SiC (P6$_{3}$mc), single Shockley stacking fault (1SSF) (2,4) on the (0001) plane, 6H polytype, Zhdanov notation read towards the Si face | HSE06 on r2SCAN geometries | electron potential-energy step across the fault, towards the cation face 0.000 eV
GaN (P6$_{3}$mc), deformation-type intrinsic stacking fault (I2) on (0001), 3% compressive strain normal to the plane, including the work done against the constant normal stress | PBEsol on r2SCAN geometries | electron potential-energy step across the fault, towards the cation face -0.260 eV
BN (F$\bar{4}$3m), (111) coherent twin boundary, rotation twin | HSE06 on r2SCAN geometries | electron potential-energy step across the fault, towards the cation face 0.044 eV
InN (P6$_{3}$mc), intrinsic I$_{1}$ fault on the (0001) plane, normal strain of +3% across the plane (positive = tensile), σ$_{⊥}$ held at the resulting value and its work included | HSE06 on r2SCAN geometries | electron potential-energy step across the fault, towards the cation face -0.082 eV
AlSb (F$\bar{4}$3m), (111) coherent twin boundary, twin of rotation type, equibiaxial in-plane tensile strain of 2% | PBEsol on r2SCAN geometries | electron potential-energy step across the fault, towards the cation face 0.009 eV
CdS (P6$_{3}$mc), deformation-type intrinsic stacking fault (I2) on (0001), 3% compressive strain normal to the plane, including the work done against the constant normal stress | LDA on r2SCAN geometries | electron potential-energy step across the fault, towards the cation face -0.088 eV
GaSb (F$\bar{4}$3m), intrinsic stacking fault (ISF) on (111), 2% in-plane biaxial compression | PBEsol on r2SCAN geometries | electron potential-energy step across the fault, towards the cation face -0.027 eV